DFT results

Task: estimate the PBE0-D3(BJ)//ωB97X-D3(BJ) result for an intermediate of the gas-phase ligand exchange TaI5 + AlCl3 → TaClI4 + AlCl2I (singlet, with both the old and the new bonds) (remark: not checked against measurements).
Answer: enthalpy at 298 K relative to the separated reactants -96.5 kJ/mol

Q: What does r2SCAN-D4//ωB97X-D3(BJ) give for the reactant-side complex on the gas-phase pathway from HfCl4 + Si(OH)(CH3)(OSiH3)2 to Hf(OSi(CH3)(OSiH3)2)Cl3 + HCl (singlet; second reactant: a molecular model of a silanol beside a methyl; surface modeled: a low-k organosilicate) (remark: not checked against measurements)?
A: The enthalpy at 298 K relative to the separated reactants is -78.9 kJ/mol.